At the Stillinger-Weber (force field) level, Cd2Zn2SeTe3 (P3m1, trigonal) shows a lowest optical-branch frequency at the BZ center (negative for an imaginary mode) of 41.19 cm^-1.